crystal & space group & system & functional & remark & result \\
\hline
Al3Zr & I4/mmm & randomly placed interstitial N atoms, D023 structure, 5.8 per 100 lattice sites & r²SCAN on PBEsol geometries & the interstitials may not be on their most stable site & estimated relative weight of Zr states in the Fermi-level PDOS 70 %; estimated relative weight of Al states in the Fermi-level PDOS 24 %; estimated relative weight of N states in the Fermi-level PDOS 6 % \\
amorphous 2:1:3 indium-gallium-zinc oxide & - & O atom (neighbours Zn at 2.00 Å (which has 4 O), Zn at 2.02 Å (4 O), Zn at 2.07 Å (4 O), In at 2.12 Å (4 O); 2.32 Å from the defect) at an O vacancy (charge +2; the missing O was bonded to 2 In and 1 Zn; nearest metals Zn at 2.1 Å, In at 2.4 Å, In at 2.8 Å, Zn at 3.1 Å and Zn at 3.1 Å), broadened by 1 eV, energy scale aligned to the experimental peak of ZnO & r²SCAN with a full core hole & not checked against measurements; a learned potential made the glass; includes a lasting rearrangement of the glass & cross section at the 1st of 2 maxima in the O K-edge NEXAFS spectrum 1.14 Mb; σ$_{abs}$ at O K-edge peak 2 of 2 0.96 Mb \\
bare 4H-SiC(11-20) & - & N atom (in C4H12NSi; bonded to 2 C and Si, and to Si of the surface) of reacted SiMe3(NMe2) (split into C4H12NSi (on C and Si) and CH3 (on Si)), coverage 0.93 per nm² & PBEsol ΔSCF on r²SCAN+rVV10 geometries & its lab check passed, but had no case like this; other products may be lower & N 1s core ionization energy (relative to the vacuum level of the surface with no adsorbate, calibrated using one experimental peak) 405.68 eV \\
In-Ga-O in the amorphous phase (In:Ga at. ratio 1:5) & - & Ga atom (bonded to 5 O; 3.54 Å from the defect) at an O vacancy (charge +2; the missing O was bonded to 1 In and 2 Ga; nearest metals In at 2.3 Å, Ga at 2.5 Å, Ga at 2.9 Å, Ga at 3.1 Å and Ga at 3.3 Å) & HSE06 on r²SCAN geometries & such values missed their lab check; a learned potential made the glass; includes a lasting rearrangement of the glass & C_Q(⁷¹Ga) 7.5 MHz \\
gas-phase dissociative ionization e⁻ + Hf(NMe2)3(NSi2H6) → Hf(NMe2)3 + NSi2H6⁺ (rearranged) + 2 e⁻ & - & - & ωB97M-V//ωB97X-D3(BJ) & not checked against measurements & thermochemical threshold E$_{th}$(0 K) 10.94 eV \\
an O vacancy near the interface of amorphous La2O3 on amorphous SiO2 & - & 4.4 Å into the amorphous SiO2 from interface 1, at a site bonded to 2 Si, Fermi level at the VBM of amorphous La2O3, against O2 molecules & r²SCAN & one site in one model; includes a wider rearrangement of the stack; not converged with the cell's size; an unsure charge correction; not checked against measurements & defect formation energy E$_f$ for q = +2 2.44 eV; defect formation energy E$_f$ for q = +1 3.73 eV \\
the gas-phase abstraction Nb(CH3O)5 + OH → Nb(CH3O)4(HCHO) + H2O & - & - & ωB97X-D3(BJ) & - & Hirshfeld charge of Nb in the first product 1.00 e; new O–H bond length in the second product 0.96 angstrom; Mayer bond order of the second product's new oxygen–hydrogen bond 1.00; Hirshfeld charge on O in the second product -0.33 e \\
a-WO$_3$ & - & reaction W-O + H2 → W-H + H-O of one molecule with one W-O bond, at a typical 1.69 Å W–O bond, attacked W bonded to 5 O, leaving O bonded to 1 W & r²SCAN+rVV10 & not checked against measurements; a learned potential made the glass; its cells are open ones, with large voids; the search is unsure in glasses with a metal & E(pre-reaction complex) − E(empty glass) − E(free molecule) -0.08 eV \\